Computed values

formula  space group  case  method  remark  result
PbSe  Fm-3m  (100) surface, 15.4 Å slab, relaxed in the 1×1 cell, cut between atomic planes 3.09 Å apart, with Pb and Se outermost on both sides  DFT (r2SCAN)  on a k-mesh that may miss the band edges  computed slab E_g (incl. surface states) 1.06 eV
ZnTe  F-43m  (111) surface, 21.2 Å slab, with a stepped cut in a cell of 8.65 × 8.65 Å at 60°  DFT (r2SCAN)  may depend on the slab's thickness; on a k-mesh that may miss the band edges  computed slab E_g (incl. surface states) 1.04 eV
amorphous HfO₂ with 6.7 OH per nm²  -  recoil ejection of H from the surface, PKA: outermost H with 1 H–O bond to the surface, direction: outward normal, cell: 1.19 nm², temperature: 0 K  DFT (r2SCAN)  a learned potential made the glass; on a coarse k-mesh that may miss the band edges  computed E_g (slab, before recoil) 4.29 eV
pristine Ge(100) in the p(2×2) buckled-dimer reconstruction after an uptake of 6.3 HCl nm⁻²  -  recoil ejection of Cl from the surface, PKA: outermost Cl with 1 Cl–Ge bond to the surface, direction: outward normal, cell: 1.28 nm², temperature: 0 K  DFT (r2SCAN)  on a coarse k-mesh that may miss the band edges  computed E_g (slab, before recoil) 1.54 eV
fluorinated α-Al2O3(0001), with 15.3 bridging F per nm², then modified (O replaced by 2 F: 2.2 per nm²)  -  recoil ejection of AlF from the surface, T = 0 K, supercell area 1.37 nm², outward normal recoil of the whole AlF species, with its Al atom 1.34 Å deeper than the topmost atom and 4 Al–F bonds to the surface  DFT (r2SCAN)  on a coarse k-mesh that may miss the band edges  computed E_g (slab, before recoil) 6.69 eV